Calculated properties

With r²SCAN, we obtain for Cd3HgS2Se2 in R3m, no. 160 a N(E) within ~0.2 eV of EF of 0.218 states/eV per atom.
Calculations on ScAuCu in Cmcm with HSE03 yield a N(E) within ~0.2 eV of EF of 0.416 states/eV per atom.
Calculations on IrCo2Si3 in P4/mmm, no. 123 with PBEsol+SOC yield a N(E) within ~0.2 eV of EF of 0.676 states/eV per atom.
Calculations on Co4RhTa in F-43m, no. 216 with LDA yield a N(E) within ~0.2 eV of EF of 1.766 states/eV per atom, a degree of spin polarisation around EF of -57.82 % and a maximum local spin moment of 1.206 μ_B.
Calculations on AuBiF6 in Fm-3m, no. 225 with WC (remark: doubtful: a missing or small moment may come from starting with too little spin, or none) yield a N(E) within ~0.2 eV of EF of 0.438 states/eV per atom.
With HSEsol, we obtain for SrMgAg2Si2 in P-3m1 a N(E) within ~0.2 eV of EF of 0.336 states/eV per atom, an arithmetic mean of the Voigt and Reuss shear moduli of 37.34 GPa, a VRH-averaged elastic modulus E of 94.91 GPa, an elastic stiffness coefficient c11 of 153.6 GPa, an elastic stiffness coefficient c12 of 53.20 GPa and an elastic stiffness coefficient c13 of 35.42 GPa.
Calculations on InZrSc2 in P4/mmm, no. 123 (-1% biaxial strain parallel to (001)) with PBEsol yield a N(E) within ~0.2 eV of EF of 0.970 states/eV per atom, a ⟨vF⟩ of 2.708 10⁵ m/s, a total energy per atom referenced to zero strain of 1.111 meV atom⁻¹ and an average in-plane stress (tensile positive) of -0.638 GPa.
Calculations on HfScSi in Ima2 with BEEF-vdW yield a N(E) within ~0.2 eV of EF of 1.138 states/eV per atom.
With TM, we obtain for Sc4Ge2Br3Cl in Cm, no. 8 a N(E) within ~0.2 eV of EF of 0.181 states/eV per atom.
With HISS, we obtain for HfNbCAl in P63mc, no. 186 a N(E) within ~0.2 eV of EF of 0.250 states/eV per atom.
With vdW-DF2, we obtain for MnCoZn4 in P4/mmm (-3% uniaxial strain along [100], other dimensions held) a N(E) within ~0.2 eV of EF of 0.547 states/eV per atom and a maximum local spin moment of 2.395 μ_B.
With LDA, we obtain for NbSiC2 in R3m, no. 160 a N(E) within ~0.2 eV of EF of 0.467 states/eV per atom and a ⟨vF⟩ of 3.379 10⁵ m/s.